Within G0W0 from r2SCAN + r2SCAN relaxation energies, a Pd atom occupying a Si lattice site (PdSi) in HfSiO$_{4}$ (I4$_{1}$/amd) (remark: less sure for a partly filled d or f shell; an unsure finite-size correction; the host's gap may be too narrow; not converged with the cell's size; not checked against measurements) is found to have a charge-state transition level (3-/4-) referenced to the VBM of 6.22 eV.
the reaction 19 HfSi(s) + HfCp2Cl2(g) → 19/2 HfSi2(s) + 10 HfC(s) + 1/2 HfCl4(g) + 5 H2(g) was studied in RPBE//rev-vdW-DF2 (remark: this method missed its lab check, putting depositions too far uphill), where its reaction energy (electronic) equals -1.61 eV, its ΔG$_{rxn}$ (200 °C, each gas at 1 bar) equals -5.57 eV, its ΔG$_{rxn}$ (300 °C, each gas at 1 bar) equals -6.08 eV and its ΔG$_{rxn}$ (400 °C, each gas at 1 bar) equals -6.63 eV.
Within HSE06-D3(BJ)//r2SCAN+rVV10, the reaction OH* + phenol → OPh* + H2O (surface group's replacement) on hydroxylated bixbyite In2O3(111), with 3.4 bridging OH per nm² (1.78 nm² cell) (remark: not checked against measurements) is found to have a pre-reaction adsorption energy, negative when bound of -1.59 eV and an E$_{rxn}$ at the most stable site found (separated products vs. separated reactants) of -0.91 eV.
a vacuum-separated Hf$_{0.5}$Zr$_{0.5}$O$_{2}$ (001) slab containing 6 cation planes and constructed from the antipolar orthorhombic structure (space group Pbca) (indexed on a 10.0 × 5.2 × 5.1 Å cell, Hf and Zr in alternate planes, with 2 HF taken up on each face per 53 Å² cell) was studied in r2SCAN+rVV10 (remark: not checked against measurements), where its interlayer spacing between cation layers 1 and 2 (numbered from the surface, averaged over both faces) equals 2.466 angstrom, its interlayer spacing between cation layers 2 and 3 (numbered from the surface, averaged over both faces) equals 2.528 angstrom and its interlayer spacing between cation layers 3 and 4 (numbered from the surface, averaged over both faces) equals 2.522 angstrom.
A C atom (bonded to 3 H and C; one of 3 alike) of intact adsorbed GaEt3 on pristine (101) facet of anatase TiO$_{2}$ (coverage 0.86 per nm²) was studied in r2SCAN ΔSCF on r2SCAN+rVV10 geometries (remark: its lab check passed, but had no case like this), where its C 1s BE (vs. E$_{vac}$ of the adsorbate-free surface, one-point calibration to experiment) equals 289.53 eV.
Within RPBE on r2SCAN geometries, Mn diffusing by the vacancy mechanism in Os (P6$_{3}$/mmc) (on Os's site, paired with a vacancy of Os) (remark: not checked against measurements) is found to have an activation energy for migration within the (001) plane of 2.71 eV, an upper bound on the migration barrier for three-dimensional diffusion of 2.83 eV, a peak energy of the highest impurity–vacancy exchange step, measured from the most strongly bound impurity–vacancy pair of 1.51 eV and a binding energy of the solute–vacancy pair (positive values mean binding) of -0.03 eV.
A Ga atom (bonded to 4 O at 1.81 to 1.89 Å) (the 4th highest in coupling of 4 such) in amorphous InGaZnO_x (In/Ga/Zn molar ratio 1/4/1) (defect-free, quenched sample 3) was studied in LAK on r2SCAN geometries (remark: such values missed their lab check; a learned potential made the glass; the sign means little, as η is near 1), where its ⁷¹Ga C_Q equals -16.6 MHz.
The Mn-vacancy pair (MnGa–VGa) in wurtzite GaN (P6$_{3}$mc) (charge 0, spin 5/2, about Cs symmetry, nucleus: Ga with 4 N at 1.92 to 1.95 Å, 5.54 Å from the atom with the most spin, mean of 2 alike) was studied in hybrid DFT (HSE06) (remark: may be spin-contaminated; the isotropic part lacks core polarization), where its gallium-69 contact hyperfine constant equals -20.4 MHz and its ⁶⁹Ga anisotropic hyperfine parameter b (A∥ = a + 2b) equals -0.17 MHz.
Within r2SCAN+rVV10, the band of the skeletal bend at N bonded to two C and Si (mixed with the torsion of CH3 bonded to C; skeletal bend at CH2 bonded to C and N; the 3rd highest in wavenumber of 3 such; one mode per cell) at the reacting site before the step O-SiH2(NEt2)* + H2O → O-SiH2(OH)* + HNEt2 (earlier: SiH2(NEt2)2 binds at O-H and loses NEt2 as HNEt2) on amorphous InGaZnO$_{4}$ with 6.9 OH/nm² (1.2 nm² cell) (remark: one small patch, and a learned potential made the glass) is found to have a contribution of the assigned motion to the band of 29 %.
Within DFT (r2SCAN), Hf-doped Σ13 (431)[$\bar{1}$11] symmetric tilt grain boundary in bcc Mo (substituting for Mo 2.9 Å from the boundary plane, one solute atom per 1.01 nm²) (remark: this method missed its lab check) is found to have a segregation energy ΔE$_{seg}$ from a bulk Mo substitutional site (negative if bound) of 0.15 eV.
Within DFT (r2SCAN), Na dissolved in Ni$_{3}$Si (Pm$\bar{3}$m) (rich limits set by the pure elements or spontaneous vacancies, ignoring other compounds) (remark: not checked against measurements) is found to have an equilibrium E$_{a}$ for interstitial diffusion from the ground-state site, Ni-rich of 5.59 eV and an equilibrium E$_{a}$ for interstitial diffusion from the ground-state site, Si-rich of 5.36 eV.
gaseous PO2 (name: phosphorus dioxide) was studied in binary-encounter-Bethe (BEB) theory on G0W0 levels//ωB97X-D3(BJ) (remark: not checked against measurements), where its peak position of the electron-impact ionization cross section equals 90 eV.